Simulation summary

Na2Te (Fm-3m)
functional: DFT-HSE06
computed least direct gap: 2.93 eV

K2S2O7 (Cm)
functional: DFT-r2SCAN
computed least direct gap: 6.14 eV